Simulation summary

Compound; Space group; System; Method; Remark; Computed electronic band gap [eV]
tetragonal RbLiWO4 (100); I-4; 5.8 Å thin film; HSE06; -; 6.19
hexagonal Mn4ZnGaC2; P-6m2; -; HSE06; -; 0.00
monoclinic ScBi2S4Cl (010); C2/m; 7.8 Å thin film; HISS; -; 2.94
orthorhombic ordered Hf2Ir2CoNiAl0.5Ga1.5; Fmm2; -; r2SCAN; -; 0.00
LaAlSi2; P-3m1; -; HSE06; -; 0.00
rhombohedral MgYPd4Sn2 (10-10); R-3m; 6.7 Å thin film; r2SCAN; -; 0.00
tetragonal FePd2Cu (100); I4/mmm; 7.8 Å thin film; PBEsol; -; 0.00
monoclinic VSiO3 (001); C2/c; 7.4 Å thin film; HSE06; not the ground state; 0.26
monoclinic Ba2Mg6In (100); C2/m; 10.6 Å thin film; r2SCAN+D3(BJ); -; 0.00
tetragonal TiRu4Ge3 (100); I4/mmm; 4.2 Å thin film; r2SCAN+SOC; -; 0.00
MgY3N; R-3c; (10-10) surface, 7.9 Å film; HSE06; -; 0.00
rhombohedral Zr2WCr3; R-3m; -; rSCAN; -; 0.00
PtTe5; Cmmm; (100) surface, 6.2 Å film; HSE06; -; 0.00
VWCr2; Fm-3m; -; r2SCAN+rVV10; -; 0.00
Hf2Pt2GaBi; I-42d; (110) surface, 6.7 Å film; HSE06; -; 0.00
monoclinic SnPb5SeTe5; Pm; -; r2SCAN; -; 0.62
Rb2LiRhBr6; P-3m1; (10-10) surface, 18.9 Å film; HSE06; -; 3.06
orthorhombic KH2NiPO5 (100); Pmn2_1; 8.3 Å thin film; HISS; -; 5.44
tetragonal Ti5GaSb2 (101); I4/mcm; 9.2 Å thin film; r2SCAN; -; 0.00
monoclinic Ti3MoN2; C2/m; -; HSEsol; -; 0.00
tetragonal GaNbO4 (110); I4_1md; 9.3 Å thin film; HSE06; -; 4.18
hexagonal Zr3PdAu2Zn3 (10-10); P-62m; 19.3 Å thin film; HISS; -; 0.00
ZrGeO4; I41/a; -; r2SCAN; -; 4.59
orthorhombic TaWMo2 (100); Immm; 11.1 Å thin film; HSE06; -; 0.00
rhombohedral ordered K0.8Na0.2At; R-3m; -; HSE06; -; 3.69
In3GaAl4Sb7As; Pm; -; r2SCAN; -; 0.35
monoclinic CaPb2Br6; C2/m; two-dimensional (2D) nanosheet, 1 layer thick; GW (G₀W₀@r2SCAN); -; 5.47
orthorhombic ScCuAlSn; Pmmm; -; OFR2; -; 0.00
HgZn2S2Se; R3m; -; HISS; -; 1.40
tetragonal NaAuC2 (110); P4/mmm; 13.1 Å thin film; TASK; -; 2.30
CuAgGa4As2Te4; C222; -; vdW-DF2; -; 0.00
rhombohedral Ta2RuNiSi2 (11-20); R3m; 10.2 Å thin film; r2SCAN+rVV10; doubtful: the gap is so narrow that the bands may be crossed or inverted; 0.02